Computed values

ZrGeO4 (Cmmm), (010) surface, 6.7 Å film by DFT-PBEsol → E$_{vac}$ − E$_{VBM}$ 7.5 eV
Zn$_{3}$Sn (Pmmn) by DFT-PBE → ΔE$_{f}$ 0.1 eV per atom
Si2GeC (Cm), (010) surface, 5.2 Å film by optB88-vdW → N(E) within ~0.2 eV of E$_{F}$ 0.195 states/eV per atom
Mg$_{4}$PBr$_{5}$ (P-62m), (10-10) facet, 20.4 Å film by PBE0@PBE → theoretical bandgap 3.8 eV